Calculated properties

monoclinic SnGeO4 (#14), (0 1 0) face, thickness t = 7.0 Å
functional: HSE03
calculated band gap: 3.05 eV

orthorhombic HfSnO4 (#65), (0 1 0) face, thickness t = 13.6 Å
functional: HSE06@PBE
calculated band gap: 3.66 eV

trigonal GST124, 2D sheet, thickness of 2 layers
functional: HSE06 hybrid DFT
calculated band gap: 0.62 eV

tetragonal Sc3InN4 (#123)
functional: DFT (PBE)
calculated band gap: 0.30 eV